We ran HSE06 on r2SCAN geometries on an In atom (neighbours O at 2.06, 2.18, 2.20, 2.27 and 2.29 Å; nearest metal Zn at 2.92 Å; 2.08 Å from the defect) at an O vacancy (charge +1; the missing O was bonded to 2 In and 1 Ga; nearest metals In at 2.0 Å, Ga at 2.0 Å, In at 2.1 Å, Ga at 3.3 Å and Zn at 3.5 Å) in amorphous phase of InGaZnO$_4$ (3 K/ps quench) (remark: a learned potential made the glass; it may ionize in a larger cell; this form is never the stable one in HSE06) and found that its atomic s spin population ρ$_s$ in the PAW sphere is 0.032 electrons, its p component of the local spin magnetization in the PAW sphere is 0.023 electrons and its d spin density integrated over the atom's PAW sphere is 0.008 electrons.